the (10-10) ZnRhF6 surface (R-3) (thickness t = 5.8 Å) was studied in r2SCAN meta-GGA, where its electron affinity equals 7.9 eV.
Within r2SCAN meta-GGA, RuNi7 (Fm-3m) is found to have a density of states within about 0.4 eV of the Fermi level of 1.065 states/eV per atom, a spin polarisation near the Fermi level of -63.48 % and a largest spin moment on one atom of 1.572 μB.
The (111) surface of Sc6In2O (Fm-3m) (5.1 Å film) was studied in r2SCAN+D3(BJ), where its density of states within about 0.2 eV of the Fermi level equals 1.218 states/eV per atom.
Within r2SCAN+SOC, the (001) surface of Ti2Ge (P4/nmm) (14.2 Å film) (remark: doubtful: it includes the strain energy of another functional's geometry) is found to have a surface energy of 1.6 J/m².
Within DFT (PBEsol), V_{N}× (site 3 of 4) in ordered Sn1.5GeSi0.5N4 (R3m) (supercell size: 56 atoms) (remark: doubtful: the moment doesn't fit the electron count, so bands are partly filled on this k-mesh) is found to have a net spin moment of the cell of 0.731 μB and a largest spin moment on one atom of 0.084 μB.
Within DFT-LDA, Ga substituting for As in ScPd5As (P4/mmm) (1 in 4) is found to have a density of states within about 0.4 eV of the Fermi level of 0.203 states/eV per atom.
Within SOGGA, Lu4Te2SeS (P2/m) is found to have a density of states within about 0.4 eV of the Fermi level of 0.370 states/eV per atom.
Pb_{Sn} in Sr2Pt4Ga3Sn (P-4m2) (1/4 substitution) was studied in mBEEF (remark: doubtful: it includes the strain energy of another functional's geometry), where its substitution energy equals 0.9 eV.
Within r2SCAN+D3(BJ), the (100) α-sodium monouranate surface (thickness t = 5.7 Å) is found to have an ionization potential of 5.8 eV.
The (10-11) surface of hexagonal ZrO (P-62m) (5.2 Å film) was studied in r2SCAN meta-GGA, where its surface energy equals 1.7 J/m².
Na3BrI2 (I4/mmm) was studied in BLYP, where its hole mass (harmonic mean over directions) equals 0.922 m_e.
Within r2SCAN meta-GGA, In2Cu2Sn (C2/c) is found to have a volume of 20 Å³ per atom.
Within vdW-DF-cx, Ge2BiGaTe5 (R3m) is found to have a density of states within about 0.4 eV of the Fermi level of 0.341 states/eV per atom.
The (110) surface of Ru2NiCu (P4/mmm) (5.4 Å film) was studied in HSE06 hybrid DFT, where its work function equals 4.7 eV.
Within HSE06 hybrid DFT, Al_{In}× (site 2 of 3) in ordered In0.6Al0.4P (Cm) (30-atom cell, μi = μi(pure element)) (remark: doubtful: it includes the strain energy of another functional's geometry) is found to have a defect formation energy of -0.7 eV.
Within MACE-MPA-0 (machine-learned potential), Sc2SnO2 (I4/mmm) is found to have a bulk modulus of 65 GPa.
the (101) Zn2In3 surface (P4/mbm) (thickness t = 12.6 Å) was studied in HSE06 hybrid DFT, where its work function equals 4.0 eV.
V_{Pd}× in Pd3Te8 (R-3) (supercell size: 33 atoms) was studied in optPBE-vdW, where its density of states within about 0.4 eV of the Fermi level equals 0.524 states/eV per atom.
Sn_{Sb} in CdSb2O6 (P-31m) (1/6 substitution) was studied in r2SCAN meta-GGA, where its lattice constant a equals 5.307 Å, its lattice constant c equals 4.770 Å, its mean distance from the doped site to its 6 nearest neighbours equals 2.067 Å and its change in volume per atom equals 0.301 %.
Sn substituting for Bi in Ga4As3Bi (P-43m) (1 in 4) was studied in HSE06 hybrid DFT (remark: doubtful: it includes the strain energy of another functional's geometry), where its substitution energy equals 0.7 eV.
the (10-10) UHg2 surface (P6/mmm) (thickness t = 8.8 Å) was studied in MS-B86bl, where its net moment equals 1.3 μB per atom.
Within HSE06 hybrid DFT, the (110) surface of Zr2Ag3 (I4/mmm) (7.1 Å film) is found to have a density of states within about 0.2 eV of the Fermi level of 0.656 states/eV per atom.
Te_{Ti}× in a sheet of TiGeTe4 (supercell size: 36 atoms) was studied in HSEsol+SOC, where its theoretical widest gap near the Fermi level equals 0.873 eV and its theoretical gap between filled and empty levels equals 0.873 eV.
Within DFT (PBEsol), Pt_{Hf}× (next to 1 S and 5 Se) in a sheet of Hf2Pt3S7Se3 (supercell size: 30 atoms) (remark: doubtful) is found to have an ionization potential of 5.6 eV.